First-principles data

MgCd₄O₅ [R3m] by DFT (LDA) → E_f -1.56 eV per atom